Computed values

Q: What does RPBE + harmonic transition-state theory on rescaled r2SCAN geometries and vibrations give for Ar migration by the interstitial mechanism in CoAl [Pm-3m] (remark: not checked against measurements; run without spin, though r2SCAN would give the crystal moments; the small cell strains the interstitial, raising its energy; the small cell strains the saddle, raising its energy; most of the impurity would be trapped at vacancies, so a measured diffusivity would be lower)?
A: The base-10 logarithm of the diffusivity D (m²/s) at 100 °C is -10.4, the base-10 logarithm of the diffusivity D (m²/s) at 400 °C is -8.9, the base-10 logarithm of the diffusivity D (m²/s) at 800 °C is -8.2, the apparent activation energy of the diffusion coefficient at 400 °C is 0.25 eV and the common logarithm of the diffusion frequency factor D₀ in m²/s at 400 °C is -7.1.

Q: What does HSE06 ΔSCF on r2SCAN+rVV10 geometries give for a Si atom (in C4H13N2Si; bonded to H and 2 N, and to N of the surface) of the adsorbed product of the step N-SiH2(NHtBu)* + NH2 → N-SiH(NH2)(NHtBu)* + H (earlier: SiH2(NHtBu)2 binds at N-H and loses NHtBu as tBuNH2) on (0001) surface of β-Si3N4 with NH2 and NH coverages of 6.0 and 6.0 nm⁻² (coverage 0.67 per nm²) (remark: its lab check passed, but had no case like this; the product may have lower forms)?
A: The EB(Si 2p3/2) (adsorbate-free surface E_vac = 0, calibrated to one experimental line) is 105.13 eV and the silicon 2p3/2 core-electron binding energy shift (ΔCEBE) from the same level in the substrate is 0.46 eV.

Q: What does PBEsol on r2SCAN geometries give for Si on N's site in Nb4N3 [I4/mmm] (the lowest of the inequivalent sites, rich limits set by the pure elements or spontaneous vacancies, ignoring other compounds) (remark: not checked against measurements)?
A: The solution energy of Si under Nb-rich conditions, relative to bulk Si is 2.73 eV and the solution energy of Si under N-rich conditions, relative to bulk Si is 5.44 eV.

Task: estimate the r2SCAN+rVV10 result for the etch step *In + *OH + HF(g) → *In-F + H2O(g) (HF turning OH into H2O) on hydroxylated bixbyite In2O3(111), with 3.4 bridging OH per nm² (1.78 nm² cell).
Answer: In-F distance in the product between the atoms that were meant to bond 3.32 Å

Task: estimate the r2SCAN result for Gd-doped polar orthorhombic Hf0.75Zr0.25O2 (Pca2₁) with Gd on 12.5% of cation sites and charge-compensating vacancies on 3.12% of O sites (stress-free, one quasi-random Hf21Zr7Gd4O62 cell, uniform polarization reversal with oxygen crossing the cation planes, through Pbcm) (remark: the same calculation in r2SCAN+rVV10 missed its lab check; real films switch at far lower fields).
Answer: intrinsic coercive field from the maximum slope of the switching path, forward 22.1 MV/cm and intrinsic Ec from the steepest slope of the path (backward) 32.1 MV/cm

Task: estimate the RPBE on r2SCAN geometries result for vacancy-mediated migration of zinc in hexagonal zirconium [P63/mmc] (on Zr's site, paired with a vacancy of Zr) (remark: the same calculation in r2SCAN missed its lab check on differences between solutes).
Answer: activation energy for diffusion including vacancy formation, thermal equilibrium vacancies 2.78 eV and extrinsic diffusion activation energy (fixed vacancy concentration) 0.73 eV

Task: estimate the LDA on r2SCAN+rVV10 geometries result for the short-circuited TiN(111)/wz-AlN(0001)/TiN(111) heterostructure with each electrode terminated by its Ti plane (8 cation planes thick, rock-salt TiN strained to fit the film, abrupt single-domain model, with 1/3 N added for each outermost cation at its top interface, polarized toward the top interface) (remark: not checked against measurements).
Answer: through-thickness electric field in the film (positive along P, negative against it) 4.5 MV/cm

Task: estimate the r2SCAN+rVV10 result for the band of the symmetric N-C stretch of CH3 bonded to N (the higher in wavenumber of 2 such; 2 modes per cell) at the reacting site after the step Al-O-H* + Hf(NMe2)4 → Al-O-Hf(NMe2)3* + HNMe2 (earlier: AlMe3 monomer binds at O-H and loses Me as CH4, then H2O replaces the grafted group's Me with OH, releasing CH4 (twice)) on hydroxylated α-cristobalite SiO2(101) (single silanols, 4.9 OH/nm²) (1.6 nm² cell) (remark: such values missed their lab check in r2SCAN+rVV10; the product may have lower forms).
Answer: lowest harmonic frequency in the band 969 cm-1 and ν̃_harm of the band's highest-wavenumber component 994 cm-1